| crystal | symmetry | case | method | remark | hole mass (harmonic mean over directions) [m_e] |
|---|---|---|---|---|---|
| orthorhombic Ag2SO4 | Fddd | -3% biaxial strain in the (100) plane, other dimensions held | mBJ | doubtful | 1.797 |